formula & symmetry & case & method & remark & result & experimental value \\
\hline
Ta2O5 & Pmmn & (010) surface, 19.7 Å film & PBE & - & conduction band minimum below the vacuum level 4.5 eV & Ta2O5 (phase not stated): electron affinity = 3.3 eV \\
In4PN3 & P-43m & - & PBE & - & mass density 6.007 g cm⁻³; avg. NN distance r_NN 2.263 Å; lattice constant a 5.279 Å; mean P–neighbor distance (4 nearest neighbors) 2.458 Å; mean N–neighbor distance (4 nearest neighbors) 2.235 Å & - \\
Ti3NbLi4 & Im-3m & - & PBE & - & magnetic moment per atom 0.1 μ_B/atom & - \\
Ag2Al3 & C2/m & (001) face, 10.0-Å-thick slab & PBE & - & surface energy γ 0.9 J/m2 & - \\
TaGe2 & P3_212 & neutral vacancy on the Ta sublattice, periodic cell with 27 atoms & PBE & - & average outward breathing displacement of the defect's nearest neighbours -0.056 Å; largest host-atom relaxation distance 0.140 Å & - \\
Bi2Te3 & R-3m & 2D sheet, thickness of 2 layers & r²SCAN & - & conduction band minimum below the vacuum level 4.3 eV & Bi2Te3 (R-3m): electron affinity = 5.2 eV \\
TlBi2 & P6/mmm & Ge on the Tl site, 1 of 12 replaced & SCAN & doubtful & D(E) averaged from about 0.4 eV below to about 0.4 eV above E_F 0.440 states/eV per atom & - \\
delafossite AgRhO2 & R-3m & (11-20) face, 9.3-Å-thick slab & HSE06 & - & computed minimum vertical band gap 1.341 eV & - \\
monoclinic HfO2 & - & neutral vacancy on the O sublattice (4-fold site), Hf-rich environment, 24 atoms per supercell & rVV10 & doubtful: it includes the strain energy of another functional's geometry & E_f 1.0 eV & - \\
CoPd & R-3m & (11-20) face, 7.9-Å-thick slab & PBEsol & - & surface energy γ 2.1 J/m2 & - \\
Pb4SO3 & - & 2D sheet & LAK & - & conduction band minimum below the vacuum level 2.5 eV & - \\
In3P2As & Imm2 & (100) face, 4.2-Å-thick slab & PET-OMat-S (machine-learned potential) & - & surface energy γ 0.4 J/m2 & - \\
GeSSe & P3m1 & sheet, 4 layers & PET-MAD-S 1.6+D3(BJ) (machine-learned potential) & - & cleaving energy 0.4 J/m2 & - \\
MoVSeTe3 & P3m1 & neutral Mo antisite on the Te site (site 3 of 3), periodic cell with 24 atoms & rev-vdW-DF2 & - & D(E) averaged from about 0.4 eV below to about 0.4 eV above E_F 0.621 states/eV per atom; degree of spin polarisation around E_F -13.28 %; maximum local spin moment 0.778 μ_B & - \\
Sn2GeSSe5 & Cm & - & PBE+D3(BJ) & doubtful: the gap is so narrow that the bands may be crossed or inverted & computed minimum vertical band gap 0.458 eV & - \\
SrMgSe2 & P4/mmm & - & PBEsol & without LO-TO splitting & highest-frequency Γ mode without LO–TO splitting 208 cm-1 & - \\
Hf2ZrTaSe8 & C2/m & sheet, 1 layer & rev-vdW-DF2 & - & D(E) averaged from about 0.2 eV below to about 0.2 eV above E_F 0.306 states/eV per atom & - \\
ordered Ga0.6Al0.4P0.8As0.2 & Imm2 & - & HSE06@PBE & - & computed minimum vertical band gap 2.108 eV & - \\
SnSi3Ge4 & Cm & neutral Ge vacancy (site 8 of 8), 48-atom cell & PBE & doubtful & total spin magnetic moment of the cell 0.236 μ_B; maximum local spin moment 0.012 μ_B & - \\
GeSi5 & C2/m & Ga on the Ge site, 1 of 6 replaced & LDA & doubtful: it includes the strain energy of another functional's geometry & substitutional energy 0.5 eV & - \\
ordered Hf0.5Ti0.5C & R-3m & (10-10) face, 5.5-Å-thick slab & PBE & - & D(E) averaged from about 0.2 eV below to about 0.2 eV above E_F 0.656 states/eV per atom & - \\
SrBiSbO6 & P312 & (11-20) surface, 5.4 Å film & HSE06@PBE & - & computed minimum vertical band gap 2.973 eV & - \\
WVS4 & - & 2D sheet & PBEsol & - & formation enthalpy -0.9 eV/atom & - \\
ordered Sc0.5Ga0.5N & R-3m & neutral vacancy on the Ga sublattice, 28-atom simulation cell, with respect to the elemental phases & PBEsol & - & E_f 5.6 eV & - \\
MgO & Fm-3m & (001) face, 4.2-Å-thick slab & PET-OMAD-S (machine-learned potential) & - & surface energy γ 1.0 J/m2 & surface energy = 1.2 J/m² (rock-salt, (001) face) \\
MnPdAs & P31m & neutral Mn antisite on the As site (next to 6 Mn and 3 Pd), periodic cell with 27 atoms & SCAN & - & D(E) averaged from about 0.4 eV below to about 0.4 eV above E_F 0.451 states/eV per atom; degree of spin polarisation around E_F 1.69 %; total spin magnetic moment of the cell 39.83 μ_B; maximum local spin moment 4.099 μ_B & - \\
RhPt2 & P-3m1 & +1.5% in-plane biaxial strain, (0001)-oriented (pseudocubic {111}) & WC & doubtful: the average over energy may be far from the value at the Fermi level itself, and can even change the other way & D(E) averaged from about 0.4 eV below to about 0.4 eV above E_F 1.653 states/eV per atom & - \\
Sn3Ge5S4Se4 & Pm & sheet, 2 layers & r²SCAN+rVV10 & - & cleaving energy 0.5 J/m2 & - \\
WCo2Ni2Si7 & R3m & Ga on the Si site (next to 1 Co, 3 Ni, 3 Si and 3 W), doped with 14.3% gallium & LDA & - & D(E) averaged from about 0.4 eV below to about 0.4 eV above E_F 0.282 states/eV per atom & - \\
HfSnS4 & - & Cl on the S site (next to 2 Hf and 1 Sn) in a sheet, doped with 4.17% chlorine & PBEsol & - & height difference Δz between the highest and lowest atoms 3.050 Å; mean dopant-site bond length (CN = 3) 2.754 Å; areal strain based on area per atom 0.782 % & - \\
TiSeTe & P-6m2 & P on the Te site, 1 of 8 replaced & MACE-MPA-0 (machine-learned potential) & doubtful: it includes the strain energy of another functional's geometry & substitutional energy 0.1 eV & - \\
TaMoN2 & P-3m1 & (10-10) face, 7.4-Å-thick slab & PBEsol & - & avg. NN distance r_NN 2.121 Å; distance between the top and bottom atomic planes of the slab 6.222 Å; separation of the closest pair of atoms 2.087 Å & - \\